melt-quenched amorphous InGaZnO4 (quench rate 3 K/ps), Ga atom (bonded to 4 O; 3.78 Å from the defect) at an O vacancy (charge +2; the missing O was bonded to 1 In and 2 Ga; nearest metals Ga at 2.2 Å, In at 2.5 Å, Ga at 2.7 Å, Ga at 3.2 Å and In at 3.7 Å); LAK on r2SCAN geometries (remark: such values missed their lab check; a learned potential made the glass; includes a lasting rearrangement of the glass); ⁷¹Ga quadrupolar coupling constant C_Q: 6.1 MHz
non-crystalline Ga2O3, Ga atom (bonded to 4 O; 3.82 Å from the defect) at interstitial H (charge -1; as a hydroxyl; nearest metals Ga at 2.6 Å, Ga at 2.6 Å, Ga at 2.8 Å, Ga at 2.9 Å and Ga at 3.1 Å); r2SCAN meta-GGA (remark: such values missed their lab check; a learned potential made the glass; metals trap two of the electrons, and in HSE06 such forms are almost never as stable as charge +1; includes a lasting rearrangement of the glass); ⁷¹Ga quadrupolar coupling constant C_Q: -3.5 MHz; quadrupolar asymmetry parameter η_Q: 0.71
amorphous mixed oxide of indium, gallium and zinc in the atomic proportions 2:1:1, Ga atom (bonded to 4 O at 1.81 to 1.89 Å), defect-free, melt-quenched sample 6; r2SCAN with semicore states (remark: such values missed their lab check; a learned potential made the glass); ⁷¹Ga quadrupolar coupling constant C_Q: 22.8 MHz
amorphous mixed oxide of indium, gallium and zinc in the atomic proportions 2:2:1, Ga atom (bonded to 4 O at 1.82 to 1.87 Å) (the lower in coupling of 2 such), defect-free, melt-quenched sample 8; r2SCAN with semicore states (remark: such values missed their lab check; a learned potential made the glass); ⁷¹Ga quadrupolar coupling constant C_Q: 18.4 MHz